Computed values

Task: estimate the HSE06 ΔSCF on r2SCAN+rVV10 geometries result for a surface Hf atom (bonded to 6 O, and to Ru of the adsorbate; 1.9 Å below the adsorbate-free surface's top heavy atom) beside the adsorbed product of the step O-H* + Ru(EtCp)2 → O-Ru(EtCp)* + EtCpH on hydroxylated m-HfO2(-111) slab with 2.3 singly coordinated and 2.3 bridge-bonded OH groups per nm² of surface (θ = 0.76 nm⁻²) (remark: its lab check passed, but had no case like this; its calibration, in a metal, may not carry over; the product may have lower forms; less sure for a transition metal in a compound).
Answer: core-level Hf 4f7/2 binding energy (from the vacuum level of the adsorbate-free surface, calibrated to one measured line) 21.00 eV